Calculated properties

According to r2SCAN, vanadium in an interstitial position in tantalum silicide TaSi₂ (space group P6₂22, no. 180) has a Bader charge of V of 0.10 e, a magnetic moment of V of 0 μB, a relaxation volume of 19.9 Å³, a shortest V-Si distance of 2.17 Å and a shortest V-Ta distance of 2.59 Å.
At the r2SCAN level, vanadium in an interstitial position in tantalum nitride Ta₂N (space group P3̄1m, no. 162) shows a Bader charge of V of 0.20 e, a magnetic moment of V of 0 μB, a relaxation volume of 19.4 Å³, a shortest V-N distance of 1.95 Å and a shortest V-Ta distance of 2.15 Å.
According to r2SCAN, a vanadium-for-molybdenum substitution in molybdenum silicide Mo₃Si (space group Pm3̄n, no. 223) has a Bader charge of V of 0.87 e, a magnetic moment of V of 0 μB, a relaxation volume of -2.5 Å³, a shortest V-Mo distance of 2.39 Å and a shortest V-Si distance of 2.70 Å.
At the r2SCAN level, V on Ta's site in amorphous TaC (mean over sites) (remark: a learned potential made the glass) shows a Bader charge of V of 1.26 e, a Bader volume of V of 10.3 Å³, a magnetic moment of V of 0.4 μB and a distance from V to its nearest atom of 2.04 Å.
According to r2SCAN, a vanadium-for-silicon substitution next to a carbon self-interstitial in 4H-SiC (4H polytype, charge -1, on the Si site with 4 C at 1.88 to 1.89 Å and the C site with 4 Si at 1.89 Å, atom: V with 5 C at 1.63 to 2.47 Å, part of the defect) has a Bader charge of V (ground state) of 1.40 e.